Simulation summary

compound	system	theory	remark	result
amorphous Si3N4 with 4.3 NH2 and 4.3 NH per nm²	reaction Mo(PhEt)2 → Mo(PhEt)* + PhEt (Mo(PhEt)2 = bis(ethylbenzene)molybdenum) at a full inhibitor layer of acetic acid (bound by AcOH + NH2* → C2H3O2* + NH3; 4.3 per nm²), less one molecule per cell,, 1.16 nm² cell	rev-vdW-DF2//r²SCAN+rVV10	not checked against measurements; from a constrained structure, not a true saddle; its edge-sharing tetrahedra may be unusually reactive; one patch of a glass that a learned potential made; the slab has a lower form; the true top may be higher	transition-state energy (relative to the separated reactants) 1.04 eV; activation barrier (from the adsorbed state) 1.94 eV; shift of the transition-state energy by the inhibitor (inhibited less uninhibited surface, each at its best site) 0.15 eV
hydroxylated m-ZrO$_{2}$($\bar{1}$11) slab carrying 4.5 bridging OH per nm²	reaction O-H* + MoCp2H2 → O-MoH(C5H5)2* + H2 (MoCp2H2 = bis(cyclopentadienyl)dihydridomolybdenum), lateral cell area: 1.33 nm²	HSE06-D3(BJ)//r²SCAN+rVV10	r2SCAN+rVV10 missed its lab check on barriers	transition-state energy (relative to the separated reactants) 0.89 eV
bare Cu(111) surface	reaction MoO2Cl2 → MoO2Cl* + Cl* at a full inhibitor layer of acetic acid (bound by AcOH → C2H3O2* + ½ H2; 6.7 per nm²), less one molecule per cell,, lateral cell area: 1.48 nm²	optB88-vdW//r²SCAN+rVV10	not checked against measurements; from a constrained structure, not a true saddle; the inhibitors move aside, over an unknown barrier; the top may be a constrained point on the way into the layer	transition-state energy (relative to the separated reactants) -0.27 eV; shift of the transition-state energy by the inhibitor (inhibited less uninhibited surface, each at its best site) 0.53 eV
clean TiN(100)	reaction RuCp2 → C10H9Ru* + H* (by C-H scission, with the H going to the surface's N; RuCp2 = bis(cyclopentadienyl)ruthenium) at a full inhibitor layer of 3-hexyne (bound by hexyne → C6H9* + ½ H2; 2.8 per nm²), lateral cell area: 1.78 nm²	r²SCAN+rVV10	not checked against measurements; a spectator ligand has slipped on or left its metal; an unconfirmed saddle	transition-state energy (relative to the separated reactants) 2.64 eV; shift of the transition-state energy by the inhibitor (inhibited less uninhibited surface, each at its best site) 2.41 eV
wurtzite CoO(0001) with 5.7 bridging OH per nm² (a model of native cobalt oxide)	reaction [C4H9S]* + Hf(NMe2)4 → NMe2* + [C4H9S]Hf(NMe2)3 (Hf(NMe2)4 = tetrakis(dimethylamido)hafnium) at a full inhibitor layer of butanethiol (bound by BuSH + OH* → C4H9S* + H2O; 5.7 per nm²), less one molecule per cell,, lateral cell area: 1.40 nm²	HSE06-D3(BJ)//r²SCAN+rVV10	not checked against measurements; from a constrained structure, not a true saddle	transition-state energy (relative to the separated reactants) 4.59 eV; activation barrier (from the adsorbed state) 5.17 eV
amorphous SiO$_{2}$ with 4.1 OH/nm²	reaction O-H* + HfI4 → O-HfI3* + HI at a full inhibitor layer of butylphosphonic acid (bound by BuPO3H2 + OH* → PC4H10O3* + H2O; 3.4 per nm²), less one molecule per cell,, lateral cell area: 1.45 nm²	optB88-vdW//r²SCAN+rVV10	not checked against measurements; an unconfirmed saddle; one patch of a glass that a learned potential made; the slab has a lower form	transition-state energy (relative to the separated reactants) -0.83 eV; activation barrier (from the adsorbed state) 1.48 eV; shift of the transition-state energy by the inhibitor (inhibited less uninhibited surface, each at its best site) 0.04 eV
bare W(110) surface	reaction [C5H4N]* + Mo(NtBu)2(NMe2)2 → NMe2* + [C5H4N]Mo(NtBu)2(NMe2)* (Mo(NtBu)2(NMe2)2 = bis(tert-butylimido)bis(dimethylamido)molybdenum) at a full inhibitor layer of pyridine (bound by pyridine → C5H4N* + ½ H2; 4.7 per nm²), less one molecule per cell,, lateral cell area: 1.48 nm²	optB88-vdW//r²SCAN+rVV10	not checked against measurements	transition-state energy (relative to the separated reactants) 2.12 eV; activation barrier (from the adsorbed state) 3.36 eV; reaction energy (from the separated reactants to the adsorbed products) 1.06 eV
bare Pt(111) surface	reaction HfCp2Me2 → C12H15Hf* + H* (by C-H scission; HfCp2Me2 = bis(cyclopentadienyl)dimethylhafnium), lateral cell area: 1.07 nm²	optB88-vdW//r²SCAN+rVV10	r2SCAN+rVV10 missed its lab check on barriers; its electronic state is in doubt	transition-state energy (relative to the separated reactants) -1.26 eV
amorphous Si$_{36}$N$_{22}$C$_{28}$H$_{54}$ (SiCN:H, [H] = 39 at.%)	reaction Si-CH3 + H2O → Si-OH + CH4 of one molecule with one Si-CH3 bond, attack on Si bonded to 3 N and 1 C, cleaving one 1.86 Å bond to C that carries 3 H and 1 Si, at 109°, 112° and 113° to that bond, site chosen for low TS energy	rev-vdW-DF2 on r²SCAN+rVV10 geometries	barely checked against measurements; the glass is a bond-switching model; probably about 0.2 eV too low, to judge by coupled cluster on molecules	transition-state energy (relative to the free gas and the empty glass) 1.46 eV; activation barrier (from the molecule's lowest state beside the bond) 1.79 eV
bare Mo(110) surface	reaction MoO2Br2 → MoO2Br* + Br* at a full inhibitor layer of acetic acid (bound by AcOH → C2H3O* + O* + ½ H2; 3.9 per nm²), less one molecule per cell,, lateral cell area: 1.54 nm²	r²SCAN+rVV10	not checked against measurements; an unconfirmed saddle	transition-state energy (relative to the separated reactants) -2.53 eV; activation barrier (from the adsorbed state) 0.59 eV
low-k organosilicate glass (SiCOH) with a 2:3 CH3:Si ratio (Si$_{27}$C$_{18}$O$_{45}$H$_{54}$ supercell)	reaction Si-O + HCl → Si-Cl + H-O of one molecule with one Si-O bond, scissile bond 1.64 Å, one site picked for low product energy, Si reaction center bound to 3 O and 1 C, departing O bound to 2 Si at 140° from the scissile bond	rev-vdW-DF2 on r²SCAN+rVV10 geometries	barely checked against measurements; the glass is a bond-switching model; probably about 0.2 eV too low, to judge by coupled cluster on molecules	transition-state energy (relative to the free gas and the empty glass) 0.94 eV; activation barrier (from the molecule's lowest state beside the bond) 1.10 eV
a-WO$_{3}$ with 4.1 OH/nm² (W native oxide model)	reaction O-H* + MoO2Cl2 → O-MoO2Cl* + HCl at a full inhibitor layer of acetic acid (bound by AcOH + OH* → C2H3O2* + H2O; 3.4 per nm²), lateral cell area: 1.46 nm²	r²SCAN+rVV10	not checked against measurements; an unconfirmed saddle; one patch of a glass that a learned potential made	transition-state energy (relative to the separated reactants) 0.56 eV; activation barrier (from the adsorbed state) 1.49 eV; shift of the transition-state energy by the inhibitor (inhibited less uninhibited surface, each at its best site) 0.85 eV
bare Ru(0001) surface	reaction HfCp(NMe2)3 → C11H22HfN3* + H* (by C-H scission; HfCp(NMe2)3 = (cyclopentadienyl)tris(dimethylamido)hafnium) at a full inhibitor layer of butanal (bound by butanal → C4H7O* + ½ H2; 3.8 per nm²), lateral cell area: 1.57 nm²	rev-vdW-DF2//r²SCAN+rVV10	not checked against measurements; an unconfirmed saddle	transition-state energy (relative to the separated reactants) 0.59 eV; activation barrier (from the adsorbed state) 1.18 eV; shift of the transition-state energy by the inhibitor (inhibited less uninhibited surface, each at its best site) 2.92 eV
amorphous TiO$_{2}$ with 4.1 OH/nm²	reaction O-H* + MoO2Cl2 → O-MoO2Cl* + HCl at a full inhibitor layer of trimethoxy(propyl)silane (bound by Si(nPr)(OMe)3 + H* → SiC5H13O2* + CH4O; 2.0 per nm²), lateral cell area: 1.46 nm²	r²SCAN+rVV10	not checked against measurements; from a constrained structure, not a true saddle; one patch of a glass that a learned potential made; the products lie above the transition state	transition-state energy (relative to the separated reactants) -0.66 eV; shift of the transition-state energy by the inhibitor (inhibited less uninhibited surface, each at its best site) 0.21 eV
amorphous HfO2 with 6.7 OH per nm²	reaction MoCl5 → MoCl4* + Cl* at a full inhibitor layer of aniline (bound by aniline + OH* → C6H6N* + H2O; 4.2 per nm²), less one molecule per cell,, 1.19 nm² cell	rev-vdW-DF2//r²SCAN+rVV10	not checked against measurements; from a constrained structure, not a true saddle; one patch of a glass that a learned potential made	transition-state energy (relative to the separated reactants) -0.57 eV; activation barrier (from the adsorbed state) 0.60 eV; shift of the transition-state energy by the inhibitor (inhibited less uninhibited surface, each at its best site) 1.60 eV
amorphous Al$_{2}$O$_{3}$ with 7.2 OH/nm²	reaction O-H* + HfCl4 → O-HfCl3* + HCl at a full inhibitor layer of acetylacetone (enol) (bound by Hacac + OH* → C5H7O2* + H2O; 3.6 per nm²), lateral cell area: 1.11 nm²	ωB97M-V//r²SCAN+rVV10	not checked against measurements; one patch of a glass that a learned potential made; the slab has a lower form	transition-state energy (relative to the separated reactants) 0.43 eV; activation barrier (from the adsorbed state) 2.17 eV; shift of the transition-state energy by the inhibitor (inhibited less uninhibited surface, each at its best site) 2.35 eV; reaction energy (from the separated reactants to the adsorbed products) 0.18 eV; reaction energy (from the separated reactants to the separated products) 0.16 eV